| Formula | Symmetry | Functional | Result |
|---|---|---|---|
| MoUO₄ | Cmmm | r²SCAN+U | electron mass (along c) 1.6 m_e; electron mass (along b) 5.2 m_e; electron mass (along a) 41 m_e |
| C₁₄H₁₄CuIN₂O₂ | Pc | r²SCAN+rVV10 | electron mass (along b) 4.3 m_e; electron mass (at 2° from the normal to the ab plane) 12 m_e; electron mass (at 2° from a) 16 m_e |
| Cu₃PbTeO₇ | Pnma | r²SCAN | electron mass (along b) 0.86 m_e; electron mass (along c) 5.0 m_e; electron mass (along a) 21 m_e |
| C13H18N2O | P21 | r²SCAN+rVV10 | electron mass (along b) 2.1 m_e; electron mass (at 3° from the normal to the bc plane) 3.8 m_e; electron mass (at 3° from c) 12 m_e |
| C8H12N2NiO4S2 | P21 | r²SCAN+rVV10 | electron mass (along b) 37 m_e |
| C₁₅H₁₀Cl₂N₂O₂ | P1̄ | r²SCAN+rVV10 | electron mass (at 16° from [1−10]) 1.6 m_e; electron mass (at 10° from [110]) 11 m_e |
| ZnFeO₄B | Pmc2₁ | r²SCAN+U | electron mass (along a) 20 m_e; electron mass (along c) 49 m_e |
| TiRb₂O₃ | Cmce | r²SCAN | electron mass (along a) 1.0 m_e; electron mass (along c) 6.4 m_e; electron mass (along b) 39 m_e |